Simulation summary

hexagonal BN with the B(0,0) and N(0,0) atoms replaced by C, the N(-1,0) atom by O and the B(1,0) atom by Be by PBE => zero-phonon line 3.128 eV, Huang-Rhys factor S 1.02, Stark dipole 4.47 D, triplet above the ground state 2.83 eV
NV⁻ in 3C-SiC with side C+C+C at (−2, −2, +1)% strain by ΔSCF r2SCAN => zero-phonon line 1.034 eV
OV (q = 0) in 3C-SiC with one back C and strain components (−1%, −1%, +1%) by ΔSCF r2SCAN => zero-phonon line 1.183 eV